Simulation summary

At the r²SCAN level, the (Zr_{Al} + La_{Al}) complex in α-alumina (in its lowest form at each charge) (remark: the supercell may bias an open shell's anisotropy; not checked against measurements) shows a lowest principal value of the elastic dipole (positive if it expands the crystal) (charge -1, Fermi level at the valence band top) of 37.7 eV, a middle principal value of the elastic dipole (positive if it expands the crystal) (charge -1, Fermi level at the valence band top) of 58.8 eV and a highest principal value of the elastic dipole (positive if it expands the crystal) (charge -1, Fermi level at the valence band top) of 68.6 eV. At the HSE06 level, the (Y_{Hf} + F_{O}) complex in hafnium silicate (HfSiO4) in No. 141 (in its lowest form at each charge) (remark: not checked against measurements) shows a lowest principal value of the elastic dipole (positive if it expands the crystal) (charge 0) of 10.5 eV, a middle principal value of the elastic dipole (positive if it expands the crystal) (charge 0) of 12.3 eV and a highest principal value of the elastic dipole (positive if it expands the crystal) (charge 0) of 15.7 eV. According to HSE06, the (Nb_{Hf} + In_{Hf}) complex in baddeleyite-type hafnium oxide (in its lowest form at each charge) (remark: not checked against measurements) has a lowest principal value of the elastic dipole (positive if it expands the crystal) (charge 0) of -3.0 eV, a middle principal value of the elastic dipole (positive if it expands the crystal) (charge 0) of -1.2 eV and a highest principal value of the elastic dipole (positive if it expands the crystal) (charge 0) of 1.2 eV. According to r²SCAN, a defect pair of a vanadium substitutional on Si and a B substitutional on C in 4H-silicon carbide in No. 186 (in its lowest form at each charge) (remark: not checked against measurements) has a lowest principal value of the elastic dipole (positive if it expands the crystal) (charge -1, Fermi level at the valence band top) of 7.7 eV, a middle principal value of the elastic dipole (positive if it expands the crystal) (charge -1, Fermi level at the valence band top) of 12.9 eV and a highest principal value of the elastic dipole (positive if it expands the crystal) (charge -1, Fermi level at the valence band top) of 14.8 eV. According to r²SCAN, F on O's site next to Sr on Hf's site in HfZrO4 in Pc (an ordered alloy, in its lowest form at each charge) (remark: not checked against measurements) has a lowest principal value of the elastic dipole (positive if it expands the crystal) (charge -1, Fermi level at the valence band top) of 14.3 eV, a middle principal value of the elastic dipole (positive if it expands the crystal) (charge -1, Fermi level at the valence band top) of 16.7 eV and a highest principal value of the elastic dipole (positive if it expands the crystal) (charge -1, Fermi level at the valence band top) of 23.7 eV. At the DD-r²SCAN level, Ta_{Ga} in zinc blende gallium phosphide (in its lowest form at each charge) (remark: not checked against measurements) shows a lowest principal value of the elastic dipole (positive if it expands the crystal) (charge +1, Fermi level at the valence band top) of 4.1 eV, a middle principal value of the elastic dipole (positive if it expands the crystal) (charge +1, Fermi level at the valence band top) of 4.1 eV and a highest principal value of the elastic dipole (positive if it expands the crystal) (charge +1, Fermi level at the valence band top) of 6.2 eV. At the HSE06 level, the (Zr_{Si} + F_{O}) complex in α-quartz silica (in its lowest form at each charge) (remark: not checked against measurements) shows a lowest principal value of the elastic dipole (positive if it expands the crystal) (charge +1, Fermi level at the valence band top) of -3.6 eV, a middle principal value of the elastic dipole (positive if it expands the crystal) (charge +1, Fermi level at the valence band top) of 1.8 eV and a highest principal value of the elastic dipole (positive if it expands the crystal) (charge +1, Fermi level at the valence band top) of 7.0 eV.